Computed values

1. zirconia in No. 12, (010) slab, 11.8 Å thick film: PET-MAD-S 1.6 (machine-learned potential) surface energy γ 1.48 J/m^2; vs observed: ZrO2 (monoclinic, P21/c): mean surface energy 3.4 J/m² (surface enthalpy, anhydrous surface, averaged over facets, calorimetry on nanoparticles)
2. Co6BSn2 in Fm-3m, (111) surface, 12.9 Å film: r²SCAN+rVV10 (remark: doubtful: it includes the strain energy of another functional's geometry) surface energy γ 1.57 J/m^2
3. Sc2Ag2Al in Cmmm, (110) surface, 8.4 Å film: OFR2 (remark: doubtful: it includes the strain energy of another functional's geometry) surface energy γ 1.54 J/m^2
4. Cu-In-Sn compound CuIn2Sn2 in No. 15, (110) slab, 11.2 Å thick film: GGA-PBEsol surface energy γ 0.59 J/m^2
5. cadmium mercury zinc telluride CdHgZn2Te4 in No. 8, (010) slab, 11.1 Å thick film: mBEEF (remark: doubtful: it includes the strain energy of another functional's geometry) surface energy γ 0.17 J/m^2
6. zirconium palladium antimonide ZrPd2Sb in No. 194, (10-10) slab, 7.7 Å thick film: BEEF-vdW (remark: doubtful: it includes the strain energy of another functional's geometry) surface energy γ 1.36 J/m^2
7. tantalum niobium carbide Ta3Nb2C5 in No. 71, (010) slab, 8.9 Å thick film: LDA (remark: doubtful: it includes the strain energy of another functional's geometry) surface energy γ 2.04 J/m^2
8. lithium zirconium selenide LiZrSe2 in No. 164, (10-10) slab, 9.6 Å thick film: r²SCAN+SOC (remark: doubtful: it includes the strain energy of another functional's geometry) surface energy γ 0.60 J/m^2
9. Au-Ag-Al compound Au4Ag3Al in No. 123, (110) slab, 8.4 Å thick film: optB88-vdW (remark: doubtful: it includes the strain energy of another functional's geometry) surface energy γ 1.02 J/m^2
10. Hf-Cu-Al compound HfCu2Al in No. 194, (10-10) slab, 7.2 Å thick film: BEEF-vdW (remark: doubtful: it includes the strain energy of another functional's geometry) surface energy γ 2.19 J/m^2
11. Ni-Cu compound NiCu3 in No. 59, (001) slab, 4.3 Å thick film: HSE (remark: doubtful: it includes the strain energy of another functional's geometry) surface energy γ 1.46 J/m^2
12. Mg-Au-Zn compound MgAu6Zn5 in No. 71, (001) slab, 13.1 Å thick film: HSE (remark: doubtful: it includes the strain energy of another functional's geometry) surface energy γ 0.87 J/m^2
13. potassium lithium tin telluride K2Li2SnTe4 in No. 42, (110) slab, 13.0 Å thick film: GGA-PBEsol surface energy γ 0.25 J/m^2
14. Ca-Ag-Cu compound Ca2AgCu2 in No. 15, (100) slab, 14.2 Å thick film: HISS (remark: doubtful: it includes the strain energy of another functional's geometry) surface energy γ 0.72 J/m^2
15. Pd-Au-Ag compound PdAu4Ag3 in No. 139, (100) slab, 4.0 Å thick film: vdW-DF-cx (remark: doubtful: it includes the strain energy of another functional's geometry) surface energy γ 1.55 J/m^2
16. double perovskite Sr2ScNbO6 in No. 14, (010) slab, 11.4 Å thick film: rev-vdW-DF2 (remark: doubtful: it includes the strain energy of another functional's geometry) surface energy γ 1.42 J/m^2